Simulation summary

2×1-reconstructed Si0.5Ge0.5(100) surface, one F per dimer atom, etch step (*Si)SiF3 + F(g) → *Si• + SiF4(g) (F• breaking the last Si-Si back bond; once the site has reacted with 2 F2), at a site where one Si atom starts bonded to F at 1.56, F at 1.58, F at 1.59, Si at 2.34 Å, 1.22 nm² cell; RPBE//r2SCAN+rVV10 (remark: not checked against measurements; its electronic state is in doubt; one random arrangement of the alloy); energy of the adsorbed products relative to the separated reactants, before desorption -4.68 eV; desorption energy of the volatile product -0.26 eV
non-crystalline In-Zn oxide of metal composition In:Zn = 2:1, O atom (bonded to 3 In and 1 Zn at 1.98 to 2.59 Å), defect-free, quenched sample 4; LAK on r2SCAN geometries (remark: such values missed their lab check; a learned potential made the glass); ¹⁷O quadrupolar coupling constant C_Q -2.03 MHz
alpha-aluminium oxide, complex formed by a substitutional C impurity at the Al site and a substitutional C impurity at the Al site, charge +3, spin 1/2, about C1 symmetry, nucleus: Al with 5 O at 1.82 to 1.99 Å, 1.99 Å from the atom with the most spin; HSE (remark: the isotropic part lacks core polarization); principal ²⁷Al hyperfine coupling of smallest magnitude -11.4 MHz; ²⁷Al principal hyperfine constant A_ii (middle in magnitude) -14.2 MHz; largest-magnitude principal value of the ²⁷Al hyperfine tensor -14.5 MHz
normal As-As bond with 2 extra F atoms near the Al2O3/In0.5Ga0.5As(001) interface with As termination, 1.2 Å into the In0.5Ga0.5As from interface 1, the upper As-terminated (001) face of In0.5Ga0.5As against Al2O3; HSE (remark: one site in one model; one charge is only metastable; the passivant doesn't stay bonded at the defect; includes a wider rearrangement of the stack; this method missed its lab check); (+2/+1) charge transition level above the VBM of In0.5Ga0.5As 0.53 eV
fluorinated (010)-oriented beta-phase Ga2O3, fluorine areal density 11.6×10¹⁴ cm⁻², ligand transfer F* + SiBr4 → Br* + SiFBr3, which hands Br to a top Ga atom (originally bonded to 3 F and 2 O), 1.37 nm² cell; rev-vdW-DF2//r2SCAN+rVV10 (remark: not checked against measurements; the surface is metastable, as it has a lower form); energy of the most stable bound configuration located relative to reactants at infinite separation -1.62 eV; reaction energy from the most stable bound state found to the separated products 0.55 eV
amorphous InGaZnO_x (In/Ga/Zn molar ratio 1/3/2), O atom (bonded to 1 In, 2 Ga and 1 Zn; 2.39 Å from the defect) at interstitial H (charge -1; as a hydroxyl; nearest metals Ga at 2.4 Å, Ga at 2.7 Å, Ga at 2.7 Å, In at 2.7 Å and In at 2.8 Å); LAK on r2SCAN geometries (remark: such values missed their lab check; a learned potential made the glass; metals trap two of the electrons, and in HSE06 such forms are almost never as stable as charge +1); ¹⁷O quadrupolar coupling constant C_Q -1.79 MHz
Cl diffusion along the Σ19 (331)[1-10] symmetric tilt grain boundary in fcc Cu; GGA-PBEsol (remark: the same calculation in r2SCAN missed its lab check); excess energy of Cl on a substitutional site over the most favorable Cl configuration there 0.00 eV; E(Cl_Cu + V_Cu pair) − E(most stable Cl state there) 0.29 eV; ΔE_int for Cl (interstitial or interstitialcy, relative to the most stable Cl state there) 0.69 eV
amorphous Ga-Zn oxide (Ga:Zn = 1:2), O atom (bonded to 1 Ga and 2 Zn; 2.71 Å from the defect) at an O vacancy with one H 2.1 Å away (charge +1; as H on metal; the missing O was bonded to 3 Ga; the metals nearest to the vacant site are Ga at 1.9 Å, Ga at 2.2 Å, Ga at 2.4 Å, Zn at 2.6 Å and Zn at 2.7 Å); r²SCAN (remark: such values missed their lab check; a learned potential made the glass); ¹⁷O quadrupolar coupling constant C_Q -4.61 MHz; η_Q 0.78
the gas-phase reaction Ti(OMe)3(OtBu) → Ti(OMe)3 + OtBu; a collision-limit estimate on ωB97M-V//PBE0-D3(BJ) (remark: not checked against measurements; unsure, as CCSD(T) disagrees); log10 of an upper bound on the high-pressure rate constant in s⁻¹ at 200 °C -22.5; log10 of an upper bound on the high-pressure rate constant in s⁻¹ at 300 °C -15.0; log10 of an upper bound on the high-pressure rate constant in s⁻¹ at 400 °C -9.7
a-LaAlO3, reaction La-O + CH3OH → La-OCH3 + H-O of one molecule with one La-O bond, at one 2.37 Å bond picked for a low product, with the attacked La bonded to 6 O, and the leaving O to 4 La at angles of 96°, 115° and 138° to the bond; PBE0-D3(BJ) on r2SCAN+rVV10 geometries (remark: a learned potential made the glass); calculated E_g (Γ point, unreacted cell without the molecule) 6.04 eV
the reaction SiCl4* → SiCl3* + Cl* on Ni/Si-terminated NiSi(111) precovered with 1.9 (Cp) per nm², 1.54 nm² cell; RPBE//rev-vdW-DF2 (remark: the saddle is mainly another motion than the bond's breaking; the clean surface's cell may differ in width); transition-state destabilization relative to the clean surface, both energies referenced to the gas (positive = less stable) 0.02 eV
ordered inverse spinel dizinc stannate (P4_122, #91), substitutional Ti impurity at the Zn site, on the 4a site with 6 O neighbours at a mean 2.13 Å; HSE (remark: this method missed its lab check on levels); zero-phonon energy for hole capture at a centre of charge +1 2.78 eV; d_FC (hole capture, initial charge state +1) 1.10 eV; ⟨ħω⟩ (h⁺ capture, initial q = +1) 69 meV; lower limit on the Huang–Rhys factor for hole capture by a center of charge +1 16.0; classical barrier ΔE_b for non-radiative hole capture in the +1 charge state 0.64 eV; PL peak position for radiative hole capture by the +1 charge state 1.68 eV